Computed values

Task: estimate the HSE06 result for CsNa2Au3Sb2 (cesium sodium gold antimonide) (R-3m).
Answer: theoretical band gap 0.90 eV

Task: estimate the optB88-vdW result for MoWGeSi3 (P4mm) (+2.25% biaxial strain in the (001) plane).
Answer: volume 14.8 Å³ per atom